Computed values

[transition-state theory on optB88-vdW//r2SCAN+rVV10] amorphous HfO2 with 6.7 OH per 100 Å² of surface, reaction O-H* + HfCl4 → O-HfCl3* + HCl at a full inhibitor layer of dichlorodimethylsilane (bound by SiMe2Cl2 + H* → SiC2H6Cl* + HCl; 3.3 per nm²), 1.19 nm² cell, gas at 10 Pa (remark: not checked against measurements; one patch of a glass that a learned potential made; with estimated vibrations): Arrhenius parameter Ea for the rate constant from the adsorbed state at 250 °C = 2.10 eV, common logarithm of the forward reaction rate coefficient (per second, from the adsorbed state) at 250 °C = -7.1, log10 of the backward rate constant (s⁻¹) at 250 °C = -1.2, Arrhenius-form activation energy for release of the gaseous product from the surface at 250 °C = 0.22 eV, lg(k_des/s⁻¹) for gaseous product desorption, T = 250 °C = 12.1, base-10 logarithm of the reactive sticking coefficient, 250 °C = -17.5
[transition-state theory on r2SCAN+rVV10] α-cristobalite SiO2(101) with 4.9 Cl per nm², reaction Cl* + MoOCl4 → MoOCl5* (bound by one of its O in the place of that Cl), 1.63 nm² cell, gas at 10 Pa (remark: this method missed its lab check on sticking probabilities; with estimated vibrations): Arrhenius parameter Ea for the rate constant from the adsorbed state at 250 °C = 1.39 eV, log10 of the prefactor of the reaction from the adsorbed state in s⁻¹ at 250 °C = 11.4, common logarithm of the forward reaction rate coefficient (per second, from the adsorbed state) at 250 °C = -2.0, log10 of the backward rate constant (s⁻¹) at 250 °C = 1.6, base-10 logarithm of the per-site forward rate in s⁻¹ at 250 °C, assuming no reverse reaction = -11.0